Simulation summary

crystal, case, functional, Eckart tunnelling factor κ at 100 °C for the highest TS, Eckart tunnelling factor κ at 200 °C for the highest TS, Eckart tunnelling factor κ at 300 °C for the highest TS, Eckart tunnelling factor κ at 400 °C for the highest TS
vapor-phase conversion of Si(CH3)4 and SiH2Cl2 into SiCl(CH3)3 and SiH2ClCH3 by exchange of ligands, -, ωB97M-V//ωB97X-D3(BJ), 1, 1, 1, 1
"MoO2F2 + N2H4 → MoO(NH2NH)(OH)F2 (addition, gas phase)", -, ωB97M-V//ωB97X-D3(BJ), 5.5, 2.6, 1.9, 1.6
vapor-phase SiH2 insertion into a bond of SiHCl3 producing SiH2ClSiHCl2, -, ωB97M-V//ωB97X-D3(BJ), 1, 1, 1, 1
gas-phase ligand exchange Ru(CH3)Cp(CO)2 + BH3 → RuHCp(CO)2 + BH2CH3, -, ωB97M-V//ωB97X-D3(BJ), 1, 1, 1, 1
gas-phase proton-transfer reaction SiCl4 + H2O2 → SiCl3OOH + HCl, -, ωB97M-V//ωB97X-D3(BJ), 1.2, 1.1, 1.1, 1.1
gas-phase reaction Ru(C2H5)Cp(CO)2 + SiH(NH2)3 → RuHCp(CO)2 + Si(NH2)3(CH2CH3), second reactant: a molecular model of a hydride on nitride; surface modeled: silicon nitride, ωB97M-V//ωB97X-D3(BJ), 1, 1, 1, 1
bimolecular gas-phase abstraction step CH3 + WO2Cl2 → CH3Cl + WO2Cl, -, ωB97M-V//ωB97X-D3(BJ), 1, 1, 1, 1
gas-phase protolysis Cu(iPr-amd) + N2H4 → Cu(NH2NH) + HiPr-amd, "HiPr-amd: N,N'-diisopropylacetamidine, iPr-amd: N,N'-diisopropylacetamidinate", ωB97M-V//ωB97X-D3(BJ), 1, 1, 1, 1